DFT results

SevenNet-l3i5+D3(BJ) (machine-learned potential) gives Cd3Hg2MgS6 [P3m1] (+1.6% strain applied along the [11-20] axis) a V/N of 25.1 Å³/atom.
DFT (PBEsol) predicts that Mg6SeTe5 [R3] (+2% (10-10) biaxial strain) has a V/N of 32.7 Å³/atom.
DFT (r2SCAN) predicts that AgSbSe3 [Cmcm] has a D_calc of 6.144 g/cm³, a mean distance to the closest neighbouring atom of 2.577 Å, a unit-cell parameter a of 4.033 Å, a lattice constant b of 14.28 Å, a lattice parameter c of 8.758 Å and a mean distance d_avg of the 8 nearest atoms from the Sb site of 3.117 Å.
v2-sregTM gives Ga2Ir3Zn [P4/mmm] an electronic density of states near the Fermi level (within about 0.2 eV) of 0.172 states/eV per atom.
DFT (r2SCAN) predicts that Ba2SiZn [R3m] (keeping the Ba2AuSi lattice) has an ab-plane ρ × λ of 45.16 10⁻¹⁶ Ω m² and a bulk resistivity × MFP, c direction of 77.30 10⁻¹⁶ Ω m².
DFT (PBEsol) gives HfTa2N [P4/nmm] (at 2 GPa) a softest optical mode frequency at q = 0 (negative if unstable) of 72.07 cm⁻¹.
DFT (PBEsol) predicts that MgPb4Se5 [C2/m] has an E_f of -0.66 eV atom⁻¹.
DFT (PBEsol) predicts that AsCuPd5 [P4/mmm] has a ρ(300 K) of 9.0 μΩ-cm.
HSE12s predicts that Bi2MgO6 [P-31m] has a theoretical Eg (direct) of 2.042 eV. As measured, Bi2MgO6 (P42/mnm) has a band gap of 1.8 eV (approximate, n-type conducting).
SevenNet-l3i5+D3(BJ) (machine-learned potential) predicts that BiFTe [P3m1] has an elastic tensor component C44 of 15.70 GPa and a Voigt-Reuss-Hill Poisson ratio ν_VRH of 0.335.
EAM (force field) predicts that L12 ZrAl3 [Pm-3m] (on the lattice of ZrPt3) (remark: without LO-TO splitting) has a highest optical phonon frequency at Γ of 291 cm⁻¹.
OFR2 gives delafossite CoO2Pt a mean Fermi speed of 6.303 10⁵ m/s.